First-principles data

* monoclinic LuFe10Si2 (space group C2/m): r²SCAN enthalpy of formation -0.19 eV per atom
* Cu2AlSe3 (space group Cc): r2SCAN+rVV10 enthalpy of formation -0.56 eV per atom
* hexagonal Pu2In (space group P6_3/mmc): r²SCAN enthalpy of formation -0.33 eV per atom
* Hf2Zr2C3 (space group C2/c): r²SCAN enthalpy of formation -0.96 eV per atom
* Mg32Nb15VO72 (space group P3): r²SCAN enthalpy of formation -2.99 eV per atom
* monoclinic CuGeSiP3 (space group Cm): LDA enthalpy of formation -0.18 eV per atom
* monoclinic Sr2Ti3Ta4O18 (space group P2_1/c): r²SCAN enthalpy of formation -3.26 eV per atom
* Sc3In5 (space group Cmmm): r²SCAN enthalpy of formation -0.47 eV per atom
* YGe2 (space group Cmmm): r²SCAN enthalpy of formation -0.65 eV per atom
* RbLi3Se2 (space group C2/m): r2SCAN+rVV10 enthalpy of formation -1.36 eV per atom
* orthorhombic Sr5Nb5O17 (space group Pnnm): r²SCAN enthalpy of formation -3.19 eV per atom
* orthorhombic ZnBe15Se8S8 (space group Fmm2): r2SCANh enthalpy of formation -1.08 eV per atom
* monoclinic PbMoO2 (space group C2/m): r²SCAN enthalpy of formation -1.32 eV per atom
* Pd2Tl (space group Pnma): r²SCAN enthalpy of formation -0.23 eV per atom
* BaCu2Te2 (space group Pnma): r2SCAN+rVV10 enthalpy of formation -0.86 eV per atom
* cubic vanadium-gallium (V3Ga) (space group Fm-3m), without spin polarization: r²SCAN enthalpy of formation -0.16 eV per atom